DFT results

## substitutional Al on the Si site near the interface of SiO₂ on the polar faces of Al₀.₂₅Ga₀.₇₅N, 1.3 Å into the amorphous SiO2 from interface 2, the N face, (000-1), of Al0.25Ga0.75N against SiO2, at a site bonded to 1 N + 3 O
HISS results
remark: one site in one model; involves a charge at which the stack's own anions bond to each other; the same calculation in HSE06 missed its lab check
transition level above valence band of Al0.25Ga0.75N (+1/0): 1.22 eV

## a Ga vacancy near the interface of Si3N4 on the polar faces of Al0.25Ga0.75N, 0.7 Å into the Al0.25Ga0.75N from interface 1, the metal face, (0001), of Al0.25Ga0.75N against Si3N4, at a site bonded to 4 N
TASK results
remark: one site in one model; includes a wider rearrangement of the stack; the same calculation in HSE06 missed its lab check
transition level above valence band of Al0.25Ga0.75N (+1/-1): 1.32 eV

## complex of one oxygen vacancy and 2 hydrogen atoms near the interface of Al₂O₃ on Al₀.₂₅Ga₀.₇₅N(0001), 0.8 Å into the amorphous Al2O3 from interface 1, the Ga face, (0001), of Al0.25Ga0.75N against Al2O3
HSE06 hybrid DFT results
remark: one site in one model; the passivant doesn't stay bonded at the defect; includes a wider rearrangement of the stack; its depth differs with its charge; this method missed its lab check
transition level above valence band of Al0.25Ga0.75N (+4/+2): 1.73 eV